Calculated properties

We ran OFR2 on BaIr [Cmcm] and found that its ΔE_f is -0.25 eV per atom. We ran PBEsol on TiMoTaO6 [P-31c] and found that its ΔE_f is -2.55 eV per atom. We ran HSE06 on HfNbSe2Te2 [P3m1] (remark: doubtful: it includes the strain energy of another functional's geometry) and found that its ΔE_f is -0.95 eV per atom. When MoIrCu4 [F-43m] is calculated with AM05, the ΔE_f is 0.11 eV per atom.